Task: estimate the r2SCAN0 result for Ag₂TeF₆ (P4₂/mnm, no. 136).
Answer: net magnetic moment 0.00 μB per atom

Q: What does r2SCAN+rVV10 give for RbAuTe (P63/mmc)?
A: The net magnetic moment is 0.00 μB per atom.

Task: estimate the r2SCAN+rVV10 result for CsAgNpS3 (Cmcm) (remark: the magnetic order is undecided).
Answer: net magnetic moment 0.50 μB per atom

Task: estimate the GGA-PBEsol result for orthorhombic NiGe.
Answer: net magnetic moment 0.00 μB per atom

Q: What does HSE06 give for Ca₂OS (Pmmn, no. 59)?
A: The net magnetic moment is 0.00 μB per atom.

Q: What does r2SCAN+rVV10 give for ordered AlSb₀.₇₅As₀.₂₅ (I4̄2m, no. 121)?
A: The net magnetic moment is 0.00 μB per atom.

Task: estimate the HSE06 result for Cu₂AlBSe₄ (I4̄, no. 82).
Answer: net magnetic moment 0.00 μB per atom

Q: What does r2SCAN+D4 give for Hf₂NbTe₂ (I4/mmm, no. 139)?
A: The net magnetic moment is 0.00 μB per atom.